According to HSE06 hybrid DFT, Al on In's site next to Zn on In's site in bixbyite In2O3 [Ia-3] (charge 0, spin 1/2, on the In site with 6 O at a mean 2.18 Å and the In site with 6 O at a mean 2.19 Å, about C1 symmetry, nucleus: In with 6 O at 2.13 to 2.27 Å, 4.89 Å from the atom with the most spin) (remark: a lower, rearranged state exists; the sign means little, as η is near 1) has a C<sub>Q</sub>(¹¹⁵In) of -96.7 MHz and an electric field gradient asymmetry parameter of 1.